the gas-phase abstraction Al(N(CH3)2)3 + OH → Al(CH3NCH2)(N(CH3)2)2 + H2O / ωB97X-D3(BJ) / Hirshfeld charge on the Al in the first product: 0.59 e / O-H distance (new bond in the second product): 0.96 Å / O-H Mayer bond order (new bond in the second product): 1.00 / Hirshfeld charge on the O in the second product: -0.33 e
gas-phase abstraction Al(CH3CH(CH3)O)(CH3)2 + CH3 → Al(CH3C(CH3)O)(CH3)2 + CH4 / ωB97X-D3(BJ) / Hirshfeld charge on the Al in the first product: 0.62 e / C-H distance (new bond in the second product): 1.10 Å / C-H Mayer bond order (new bond in the second product): 1.00 / Hirshfeld charge on the C in the second product: -0.17 e
homogeneous gas reaction Al(CH3)2Cl + OH → Al(CH2)(CH3)Cl + H2O (abstraction route) / ωB97X-D3(BJ) / Hirshfeld charge on the Al in the first product: 0.55 e / O-H distance (new bond in the second product): 0.96 Å / O-H Mayer bond order (new bond in the second product): 1.00 / Hirshfeld charge on the O in the second product: -0.33 e
gas-phase abstraction pathway from Al(CH3)2Cl + Cl to Al(CH2)(CH3)Cl + HCl / ωB97X-D3(BJ) / Hirshfeld charge on the Al in the first product: 0.55 e / Cl-H distance (new bond in the second product): 1.28 Å / Cl-H Mayer bond order (new bond in the second product): 0.99 / Hirshfeld charge on the Cl in the second product: -0.13 e